Computed values

Task: estimate the r2SCAN+rVV10 result for (CH6N3)(BF4) in R3m.
Answer: maximum phonon frequency 3645 cm-1, ωLO,max at Γ 3645 cm-1, arithmetic mean of the phonon frequencies 1038 cm-1, first-moment Debye temperature 1991 K, maximum phonon gap 1777 cm-1 and vibrational energy at 0 K 193.0 meV per atom

Task: estimate the r²SCAN result for ZnRu2O6 in P321, trigonal (remark: may be too low, without LO-TO splitting).
Answer: maximum phonon frequency 717 cm-1

Task: estimate the r²SCAN result for niobium(IV) oxide (NbO2) in C2/m, monoclinic (remark: may be too low, without LO-TO splitting).
Answer: maximum phonon frequency 863 cm-1

Task: estimate the r²SCAN result for Cs3(HSeO4)(SeO4) in P21/m, monoclinic.
Answer: maximum phonon frequency 2456 cm-1, ωLO,max at Γ 2456 cm-1, arithmetic mean of the phonon frequencies 406 cm-1, first-moment Debye temperature 779 K, maximum phonon gap 945 cm-1 and vibrational energy at 0 K 75.5 meV per atom

Task: estimate the r²SCAN result for y-YDS.
Answer: maximum phonon frequency 1106 cm-1, ωLO,max at Γ 1106 cm-1, arithmetic mean of the phonon frequencies 452 cm-1, first-moment Debye temperature 867 K, maximum phonon gap 200 cm-1 and vibrational energy at 0 K 84.1 meV per atom

Q: What does r²SCAN give for tellurium(VI) oxide (TeO3) in Pnna, orthorhombic?
A: The maximum phonon frequency is 845 cm-1, the ωLO,max at Γ is 845 cm-1, the arithmetic mean of the phonon frequencies is 420 cm-1, the first-moment Debye temperature is 806 K, the maximum phonon gap is 32 cm-1 and the vibrational energy at 0 K is 78.1 meV per atom.

Q: What does r2SCAN+rVV10 give for GaTeF in Pnnm, orthorhombic?
A: The maximum phonon frequency is 609 cm-1, the ωLO,max at Γ is 609 cm-1, the arithmetic mean of the phonon frequencies is 182 cm-1, the first-moment Debye temperature is 350 K, the maximum phonon gap is 323 cm-1 and the vibrational energy at 0 K is 33.9 meV per atom.

Task: estimate the r2SCAN+U result for tetratitanium heptaoxide (Ti4O7) in P1, triclinic.
Answer: maximum phonon frequency 823 cm-1, ωLO,max at Γ 823 cm-1, arithmetic mean of the phonon frequencies 378 cm-1, first-moment Debye temperature 724 K, maximum phonon gap 0 cm-1 and vibrational energy at 0 K 70.2 meV per atom

Task: estimate the r2SCAN+rVV10 result for AgHgSI in P212121, orthorhombic.
Answer: maximum phonon frequency 362 cm-1, ωLO,max at Γ 362 cm-1, arithmetic mean of the phonon frequencies 118 cm-1, first-moment Debye temperature 226 K, maximum phonon gap 76 cm-1 and vibrational energy at 0 K 22.0 meV per atom

Q: What does r²SCAN give for d-type potassium copper trifluoride?
A: The maximum phonon frequency is 558 cm-1, the ωLO,max at Γ is 558 cm-1, the arithmetic mean of the phonon frequencies is 221 cm-1, the first-moment Debye temperature is 424 K, the maximum phonon gap is 0 cm-1 and the vibrational energy at 0 K is 41.1 meV per atom.

Q: What does r²SCAN give for ScAuGe in P63mc, hexagonal (remark: may be too low, without LO-TO splitting)?
A: The maximum phonon frequency is 255 cm-1.

Task: estimate the r²SCAN result for BeCdSi2P4 in I-4, tetragonal.
Answer: maximum phonon frequency 544 cm-1, ωLO,max at Γ 544 cm-1, arithmetic mean of the phonon frequencies 314 cm-1, first-moment Debye temperature 603 K, maximum phonon gap 29 cm-1 and vibrational energy at 0 K 58.5 meV per atom